DFT results

Q: What does r2SCAN give for Sr2AuAsO6 (C2/m)?
A: The bulk modulus is 127 GPa.

Q: What does r2SCAN+D3(BJ) give for HfSe2 (P63/mmc)?
A: The bulk modulus is 38 GPa.

Task: estimate the r2SCAN result for Fe4Pt3Mn (Pmmm).
Answer: bulk modulus 185 GPa

Task: estimate the MACE-MPA-0 (machine-learned potential) result for La6Al2O (Fm-3m).
Answer: bulk modulus 47 GPa

Task: estimate the r2SCAN result for GaAl2As3 (P3m1).
Answer: bulk modulus 75 GPa

Q: What does AM05 give for CoAg3 (Pm-3m)?
A: The bulk modulus is 129 GPa.

Task: estimate the MACE-MPA-0 (machine-learned potential) result for Co4Cu3 (I4/mmm) (in the unit cell of Co4Pt3).
Answer: bulk modulus 75 GPa

Task: estimate the PBEsol result for SrAg2Al3 (P6/mmm).
Answer: bulk modulus 76 GPa